{"compound": "isolated system of one neutral palladium atom and one neutral lanthanum atom", "system": "lowest state identified, atoms colliding head-on, vs. initial relative kinetic energy", "method": "scalar-relativistic MP2", "remark": "not checked against measurements", "closest-approach distance at 1 eV [Å]": 1.800, "closest-approach distance at 3 eV [Å]": 1.742, "closest-approach distance at 10 eV [Å]": 1.617, "closest-approach distance at 30 eV [Å]": 1.437, "closest-approach distance at 100 eV [Å]": 1.197, "closest-approach distance at 300 eV [Å]": 0.973}
{"compound": "wurtzite InN", "space_group": "P63mc", "system": "Zn on In's site", "method": "HSE06", "remark": "an unsure finite-size correction; this method missed its lab check on levels", "E_ZPL (electron capture, initial charge 0) [eV]": 0.40, "reorganization energy for electron capture by the q = 0 defect [eV]": 0.85, "mean phonon energy ħω for electron capture at q = 0 [meV]": 29, "lower limit of the Huang-Rhys parameter for electron capture at q = 0": 29.1, "classical NMP barrier (e⁻ capture, initial charge state 0) [eV]": 0.06}
{"compound": "TiSi2", "space_group": "Cmcm", "system": "native Ti interstitial, with one Si atom displaced off-site", "method": "LAK + defect scattering theory", "remark": "not checked against measurements; less reliable, as a host atom has left its site; another form may be the real one", "direction-averaged residual resistivity per atomic percent in the dilute limit [μΩ cm per at.%]": 63.4}
{"compound": "monoclinic HfO2", "space_group": "P21/c", "system": "interstitial Mo, net spin 1 μB at charge +1 and 0 μB at charge 0", "method": "r2SCAN", "remark": "the spin is unsure; this method missed its lab check", "E(+1/0) - E_VBM [eV]": 3.59, "E_CBM - E(+1/0) [eV]": 1.00}
{"compound": "amorphous indium gallium zinc oxide with an atomic ratio of In:Ga:Zn = 2:1:1", "system": "In atom (neighbours O at 2.07, 2.08, 2.12, 2.21, 2.29 and 2.41 Å; nearest metal In at 3.18 Å), melt-quench model no. 5, without defects", "method": "r2SCAN", "remark": "not checked against measurements; a learned potential made the glass", "initial-state chemical shift of the In 1s binding energy from its mean in the defect-free film [eV]": -0.24}
{"compound": "reactant complex of the gas-phase protolysis Pt(acac)2 + CH3OH → Pt(CH3O)(acac) + Hacac", "system": "singlet; Hacac: acetylacetone (enol), acac: acetylacetonate", "method": "ωB97X-D3(BJ)", "H–O separation for the bond created by the reaction [Å]": 2.26, "H–O Mayer BO (bond made in the reaction)": 0.00}
{"compound": "thermal atomic layer deposition of WSi2 from WBr5 followed by SiH4 on the Si-terminated (112) surface of tetragonal WSi2", "system": "doses: 10 Pa for 2 s then 100 Pa for 10 s, with 5 s purges", "method": "a mean-field microkinetic model on optB88-vdW//rev-vdW-DF2 (worse than guessing on published processes)", "remark": "this model missed its lab check; growth from the precursor alone may be false; some by-products' volatility is assumed; saturation is unsure, as dense layers rebuild the surface; etching; that may be false, as this functional puts deposition too far uphill; the amount may depend on the film's assumed reach", "net Si loading per cycle at T = 400 °C [atoms/nm²]": -3.6, "net W loading per cycle at T = 400 °C [atoms/nm²]": -1.8}
{"compound": "bare RuAl (110) substrate", "system": "surface Ru atom (bonded to H, 6 Al and 4 Ru; 0.1 Å above the adsorbate-free surface's top heavy atom; one of 2 alike) beside intact adsorbed SiMe3(NHSiMe3), adsorbed at a surface density of 1.00 × 10¹⁴ per cm²", "method": "r2SCAN ΔSCF on r2SCAN+rVV10 geometries", "remark": "its lab check passed, but had no case like this; at best metastable, as a reacted form is lower", "XPS chemical shift of Ru 3d5/2 from the substrate component [eV]": -0.06, "Ru 3d5/2 CLS in the initial-state approximation, relative to the substrate peak [eV]": 0.05, "final-state (screening) contribution to the Ru 3d5/2 binding energy shift from the substrate line [eV]": -0.11}
{"compound": "α-quartz SiO2", "system": "F at an interstitial site, charge state -1", "method": "r2SCAN", "remark": "such values missed their lab check", "initial-state shift in O 1s core-electron binding energy (ΔCEBE) from its perfect-crystal value, for a single atom 3.0 Å from the defect center [eV]": -0.79, "initial-state shift in O 1s core-electron binding energy (ΔCEBE) from its perfect-crystal value, for a single atom 3.4 Å from the defect center [eV]": -2.14}
{"compound": "amorphous indium gallium zinc oxide with an atomic ratio of In:Ga:Zn = 5:1:3", "system": "O atom (bonded to 3 In and 1 Zn at 1.93 to 2.22 Å), melt-quench model no. 2, without defects", "method": "HSE06 on r2SCAN geometries", "remark": "such values missed their lab check; a learned potential made the glass", "¹⁷O QCC (C_Q) [MHz]": 1.22}
{"compound": "the reaction Al(CH3)Cl2* → Al(CH3)Cl* + Cl* on Ni(111)", "method": "r2SCAN+rVV10//rev-vdW-DF2", "remark": "this method puts whole depositions too far uphill; a bond is so stretched that an adsorbate may be little more than its pieces", "energy change of the surface reaction, each species adsorbed on its own [eV]": -0.16}
{"compound": "dissociative electron attachment to gas-phase OsBr yielding Br⁻ and Os", "method": "B2GP-PLYP-D3(BJ)//ωB97X-D3(BJ)", "remark": "not checked against measurements; includes a large, rough spin-orbit shift", "thermodynamic threshold (T = 0 K) [eV]": -0.21}
{"compound": "amorphous indium gallium zinc oxide with an atomic ratio of In:Ga:Zn = 1:1:4", "system": "O atom (bonded to 1 In, 1 Ga and 1 Zn; 3.83 Å from the defect) at interstitial H (charge +1; as a hydroxyl; nearest metals Ga at 2.4 Å, Zn at 2.6 Å, In at 2.6 Å, Ga at 3.1 Å and Ga at 3.5 Å)", "method": "r2SCAN", "remark": "such values missed their lab check; a learned potential made the glass", "¹⁷O QCC (C_Q) [MHz]": 4.67, "quadrupole asymmetry parameter η": 0.79}
{"compound": "gas-phase DEA reaction TiCl3(OH) + e⁻ → TiCl2(OH) + Cl⁻", "method": "B2GP-PLYP-D3(BJ)//ωB97X-D3(BJ)", "remark": "not checked against measurements", "thermodynamic threshold (T = 0 K) [eV]": 0.51}
{"compound": "amorphous InGaZnO4 quenched at 3 K/ps", "system": "O atom (bonded to 1 In, 1 Ga and 2 Zn; to 1 Ga and 2 Zn without the defect; 3.95 Å from the defect) at an O vacancy holding one H (charge -1; as H on metal; the missing O was bonded to 3 Ga; nearest metals Ga at 1.9 Å, Ga at 2.4 Å, Ga at 2.5 Å, Ga at 2.7 Å and Zn at 3.4 Å)", "method": "r2SCAN", "remark": "such values missed their lab check; a learned potential made the glass; it may ionize in a larger cell; metals trap two of the electrons, and in HSE06 such forms are almost never as stable as charge +1; the sign means little, as η is near 1", "¹⁷O QCC (C_Q) [MHz]": -2.13, "quadrupole asymmetry parameter η": 0.91}
{"compound": "amorphous Al2O3 with a surface fluorine density of 7.2 nm⁻²", "system": "O atom (bonded to H and C; donating an H bond to F) of intact adsorbed acetylacetone (enol), adsorbed at a surface density of 0.90 × 10¹⁴ per cm²", "method": "PBEsol ΔSCF on r2SCAN+rVV10 geometries", "remark": "not checked against measurements; one small patch, and a learned potential made the glass; the surface is metastable, as it has a lower form", "core-level O 1s binding-energy shift (relative to O bonded to H and C in gaseous Hacac) [eV]": 1.05}
{"compound": "monoclinic ZrO2", "space_group": "P21/c", "system": "Co on Zr's site, in its lowest form at each charge", "method": "HSE06", "remark": "the supercell may bias an open shell's anisotropy; not checked against measurements", "change in defect formation energy at -1.5% volumetric strain under hydrostatic deformation, charge state 0 [meV]": -31, "change in defect formation energy at +1.5% volumetric strain under hydrostatic deformation, charge state 0 [meV]": 34, "strain-induced shift in formation energy under -2% in-plane biaxial strain on (001), charge state q = 0 [meV]": -212, "strain-induced shift in formation energy under +2% in-plane biaxial strain on (001), charge state q = 0 [meV]": 156, "ΔE^f (q = 0, σ ∥ [100], ε = -1%) [meV]": -7, "ΔE^f (q = 0, σ ∥ [100], ε = +1%) [meV]": 7}
{"compound": "short-circuited NiSi2(111)/Al0.67Sc0.33N(0001)/NiSi2(111) capacitor with a wurtzite film and Si-terminated electrodes", "system": "8 cation planes thick, ordered alloy with zigzag chains of the rarer cation, fluorite-type NiSi2 strained to fit the film, abrupt single-domain model", "method": "RPBE on r2SCAN+rVV10 geometries", "remark": "the same calculation in HSE06 missed its lab check", "conduction-band offset from the electrode Fermi level (P away from the interface) [eV]": 1.06, "electron barrier Φe at the interface with positive bound polarization charge [eV]": 1.16, "depth of the valence-band maximum below the electrode Fermi level (P away from the interface) [eV]": 1.89, "p-type SBH (polarization into the interface) [eV]": 1.79}
{"compound": "GaN", "system": "F incorporated on the N sublattice", "method": "HSE06", "nearest-neighbour F–Ga distance, charge state +2 [Å]": 2.18, "distance of the F atom from the lattice site, charge +2 [Å]": 0.02, "nearest-neighbour F–Ga distance, charge state 0 [Å]": 1.93, "distance of the F atom from the lattice site, charge 0 [Å]": 1.12}
{"compound": "gas-phase EI fragmentation pathway HfCl2(NH2) + e⁻ → HfCl(NH2) + Cl⁺ + 2e⁻", "method": "B2GP-PLYP-D3(BJ)//ωB97X-D3(BJ)", "remark": "not checked against measurements; the spin-orbit correction may lower a closed shell slightly too much", "thermodynamic threshold (T = 0 K) [eV]": 18.10}
{"compound": "hydrogenated amorphous silicon-carbon alloy (a-SiC:H) with 42 at.% H (model composition Si40C44H60)", "system": "reaction Si-CH3 + HF → Si-F + CH4 of one molecule with one Si-CH3 bond, single typical site, bond length 1.88 Å, first shell of target Si: 4 C, of leaving C: 3 H and 1 Si, angles to the bond at C: 106°, 108°, 120°", "method": "rev-vdW-DF2 on r2SCAN+rVV10 geometries", "remark": "barely checked against measurements; the glass is a bond-switching model; probably about 0.2 eV too low, to judge by coupled cluster on molecules", "ETS (vs. free gas + empty glass) [eV]": 1.58, "activation energy Ea from the lowest-energy pre-reaction state at the bond [eV]": 1.85}
{"compound": "*PH2 → *PH + *H on theta-CuAl2(001) (Al-terminated)", "method": "r2SCAN+rVV10//rev-vdW-DF2", "remark": "not checked against measurements", "energy change of the surface reaction, each species adsorbed on its own [eV]": -0.48}
{"compound": "HfSiO4", "space_group": "I41/amd", "system": "As incorporated on the O sublattice, using elemental reference phases for the atomic chemical potentials", "method": "HSE06", "remark": "not checked against measurements", "ΔHf (EF = E_VBM + Eg/2) [eV]": 9.88, "favored charge state for the Fermi level at the gap center [e]": 0.00, "formation energy at the VBM for charge state +3 [eV]": 0.89, "formation energy at the VBM for charge state +1 [eV]": 6.47, "formation energy at the VBM for charge state 0 [eV]": 9.88, "formation energy at the VBM for charge state -1 [eV]": 14.18}
{"compound": "the gas-phase dissociative ionization e⁻ + SiOF2 → SiF2 + O⁺ + 2 e⁻", "method": "ωB97M-V//ωB97X-D3(BJ)", "remark": "not checked against measurements", "thermodynamic threshold (T = 0 K) [eV]": 18.88}